Within PBEsol, the (100) surface of BaIn3Bi (I4mm) (4.9 Å film) (remark: doubtful: the cells may differ in a second way, such as a distortion that only some of them made, so their differences needn't come from the stated change) is found to have a height difference between the highest and lowest nuclei in the film of 4.385 angstrom.
Cl substituting for Se in BeAg2SnSe4 (I-4) (1 in 16) was studied in PBEsol (remark: doubtful), where its computed largest energy gap near the Fermi level equals 0.566 eV.
The (0 1 0) facet of FrSeO2F (P2_1/m) (13.2 Å film) was studied in r2SCAN, where its VBM depth below vacuum equals 6.7 eV.
Within PET-OMat-S (machine-learned potential), Fe substituting for Ta in L12 TaRh3 (Pm-3m) (1 in 8) is found to have a substitutional energy of 2.7 eV.
Within HSE06, the (11-20) facet of SrAl2As2 (P6_3/mmc) (8.0 Å film) is found to have a VBM depth below vacuum of 3.8 eV.
Within HSE06, the (11-20) facet of VMo3Ga2C2 (P3m1) (7.5 Å film) (remark: doubtful: it includes the strain energy of another functional's geometry) is found to have an E_surf of 2.5 J/m2.
The (0 0 1) facet of CuZrF6 (copper(II) hexafluorozirconate) (C2/m) (12.4 Å film) was studied in PBEsol+U, where its maximum atom-resolved spin moment equals 0.831 Bohr magnetons.
Substitutional Ir on the Co site in Y2Ru3CoSi4 (P-4m2) (1 in 4) was studied in vdW-DF2 (remark: doubtful: it includes the strain energy of another functional's geometry), where its substitutional energy equals -1.0 eV.
Within rMS-RPBEl, SbAsSSe2 (Cm) is found to have an average electron effective mass of 0.19 m₀.
A neutral Fe vacancy (site 1 of 3) in Fe3AlN4 (R3m) (32-atom cell) was studied in PBEsol, where its D(E) averaged from about 0.4 eV below to about 0.4 eV above EF equals 0.537 states/eV per atom and its maximum atom-resolved spin moment equals 0.003 Bohr magnetons.
Substitutional Ga on the Al site in Al2MnWO8 (Cmmm) (1 in 4) was studied in TASK, where its total spin moment per cell equals 6.002 Bohr magnetons and its maximum atom-resolved spin moment equals 3.056 Bohr magnetons.
Substitutional Ti on the Ta site in Ta2WMo2Si3 (C2/c) (1 in 8) was studied in HSE06, where its substitutional energy equals -0.5 eV.
Within PBEsol, the (0 1 0) facet of Sr2ZnAl3 (Cm) (4.7 Å film) is found to have a D(E) averaged from about 0.2 eV below to about 0.2 eV above EF of 0.950 states/eV per atom.
The (101) surface of Mg2Pt (I4/mcm) (6.3 Å film) was studied in LDA, where its vacuum work function equals 4.1 eV.
Sn substituting for Ti (14-fold site) in Ti (P6/mmm) (1 in 36) was studied in r2SCAN, where its lattice parameter a equals 4.580 angstrom, its cell length c equals 2.819 angstrom, its doped-site bond distance d_avg, averaged over the 14 nearest neighbours equals 2.997 angstrom and its change in average atomic volume equals 0.311 %.
Within MS-B86bl, Zr8IrPt15Ag8 (I-4m2) is found to have a D(E) averaged from about 0.4 eV below to about 0.4 eV above EF of 0.362 states/eV per atom.
A slab cut parallel to the (110) plane of Mg3La4Sc (about 11 Å thick) was studied in r2SCAN, where its vacuum work function equals 3.0 eV.
Experiment gives In2S3 (I41/amd) a band gap of 2.1 eV. In2S3 (P-1) was studied in BLYP, where its computed largest energy gap near the Fermi level equals 1.259 eV and its computed gap between the highest occupied and lowest unoccupied levels equals 1.259 eV.
Within LDA, substitutional Se on the I site in a sheet of RhClI2 (1 in 16) is found to have a total spin moment per cell of 1 Bohr magnetons and a maximum atom-resolved spin moment of 0.528 Bohr magnetons.
A neutral In vacancy (4-fold site) in In3Ga3S8 (Imm2) (28-atom cell) was studied in r2SCAN+SOC, where its D(E) averaged from about 0.4 eV below to about 0.4 eV above EF equals 0.108 states/eV per atom.
TiNb4 (I4/m) was studied in HSE06, where its volume equals 18 Å^3/atom.
The (10-10) surface of Sc2HfZn6 (P6/mmm) (19.3 Å film) was studied in optB88-vdW, where its D(E) averaged from about 0.2 eV below to about 0.2 eV above EF equals 0.817 states/eV per atom.
Within PBEsol, substitutional P on the S site (5-fold site) in Y2OS2 (P2_1/c) (1 in 16) is found to have a total spin moment per cell of 1 Bohr magnetons and a maximum atom-resolved spin moment of 0.449 Bohr magnetons.
Pt5PdCu6 (P2/m) was studied in MACE-MPA-0 (machine-learned potential), where its volume equals 14 Å^3/atom.
Substitutional As on the P site in YNiP2 (I-4m2) (1 in 18) was studied in HSE06, where its D(E) averaged from about 0.4 eV below to about 0.4 eV above EF equals 0.253 states/eV per atom.
SrCa2TeO6 (R-3) was studied in HSE06, where its computed largest energy gap near the Fermi level equals 5.289 eV and its computed gap between the highest occupied and lowest unoccupied levels equals 5.289 eV.
IrGe (Pnma) was studied in MS0, where its D(E) averaged from about 0.2 eV below to about 0.2 eV above EF equals 0.568 states/eV per atom.
Within HSE06, the (100) surface of CaTiF6 (C2/m) (12.3 Å film) is found to have a computed lowest direct bandgap of 6.846 eV.
Within PBEsol, the (001) surface of Pb2SO4F2 (C2/c) (12.3 Å film) is found to have a computed bandgap energy of 3.8 eV.
Within PBEsol, the (001) surface of CsLiCu2Br4 (I222) (13.5 Å film) is found to have a conduction band minimum below the vacuum level of 2.9 eV.
Neutral antisite Ti on the Te sublattice in TiSbTe (C2/m) (30-atom cell, from the pure elements) was studied in r2SCAN+D3(BJ) (remark: doubtful: it includes the strain energy of another functional's geometry), where its defect formation enthalpy ΔHf equals 2.8 eV.
The (1 0 0) facet of Na3TaS4 (sodium tetrathiotantalate) (I-42m) (6.2 Å film) was studied in PBEsol, where its VBM depth below vacuum equals 5.4 eV.